{"compound": "4H-SiC", "space_group": "P6_3mc", "system": "B(Si)–Mg(Si), 4H polytype, charge -2, spin 1/2, on the quasi-cubic site of Si and the quasi-cubic site of Si, about C1 symmetry, nucleus: Si with 4 C at 1.87 to 1.91 Å, 1.88 Å from the atom with the most spin", "method": "DFT-HSE06", "remark": "the isotropic part lacks core polarization", "²⁹Si principal hyperfine coupling constant (smallest in magnitude) [MHz]": 28.3, "middle principal silicon-29 HFC value by magnitude [MHz]": 29.8, "silicon-29 hyperfine interaction along the principal axis of strongest coupling [MHz]": 32.1}